According to r2SCAN, Zr (space group No. 194) (under (10$\bar{1}$0)[$\bar{1}$2$\bar{1}$0] shear, all other stress components relaxed) has a distance between the Zr-Zr neighbours that the load stretches most (at 0% shear strain) of 3.246 Å, a distance between the Zr-Zr neighbours that the load stretches most (at 1.4% shear strain) of 3.267 Å, a distance between the Zr-Zr neighbours that the load stretches most (at 3.5% shear strain) of 3.299 Å, a distance between the Zr-Zr neighbours that the load stretches most (at 5.2% shear strain) of 3.330 Å, a distance between the Zr-Zr neighbours that the load stretches most (at 6.1% shear strain) of 3.346 Å and a distance between the Zr-Zr neighbours that the load stretches most (at 7% shear strain) of 3.363 Å.